Calculated properties

formula, space group, system, method, "bond distance r_Ti–O (bond with the largest elongation, ε_tensile = 0%) [Å]", "bond distance r_Ti–O (bond with the largest elongation, ε_tensile = 1%) [Å]", "bond distance r_Ti–O (bond with the largest elongation, ε_tensile = 2.5%) [Å]"
tetragonal TiO₂, I4₁/amd, "anatase, [100] tension, other stress components zero", r²SCAN, 1.933, 1.947, 1.970